amorphous Ga-Zn oxide (Ga:Zn = 2:1), O atom (bonded to 3 Ga and 1 Zn; 3.59 Å from the defect) at an O vacancy (charge +2; the missing O was bonded to 3 Ga; nearest metals Ga at 2.7 Å, Ga at 2.7 Å, Ga at 3.3 Å, Zn at 3.3 Å and Ga at 3.3 Å) | r²SCAN (remark: such values missed their lab check; a learned potential made the glass) | ¹⁷O NMR quadrupolar coupling parameter C_Q 4.65 MHz | asymmetry ηQ of the quadrupole coupling tensor 0.89
amorphous Ga-Zn mixed oxide with a molar Ga-to-Zn ratio of 1:2, O atom (bonded to 4 Zn at 1.87 to 2.32 Å), no defects, quench #6 | r2SCAN with semicore states (remark: such values missed their lab check; a learned potential made the glass) | ¹⁷O NMR quadrupolar coupling parameter C_Q 3.85 MHz
amorphous In-Ga-Zn-O (In:Ga:Zn = 2:1:3), O atom (bonded to 2 In and 2 Zn; 3.78 Å from the defect) at an O vacancy holding one H (charge +1; as H on metal; the missing O was bonded to 2 In and 2 Zn; nearest metals Zn at 1.8 Å, In at 2.0 Å, In at 2.5 Å, Zn at 2.7 Å and In at 3.5 Å) | HSE06 on r2SCAN geometries (remark: such values missed their lab check; a learned potential made the glass) | ¹⁷O NMR quadrupolar coupling parameter C_Q 2.46 MHz
amorphous Ga-Zn mixed oxide with a molar Ga-to-Zn ratio of 1:5, O atom (bonded to 1 Ga and 2 Zn at 1.82 to 1.97 Å), no defects, quench #7 | LAK on r2SCAN geometries (remark: such values missed their lab check; a learned potential made the glass) | ¹⁷O NMR quadrupolar coupling parameter C_Q 3.57 MHz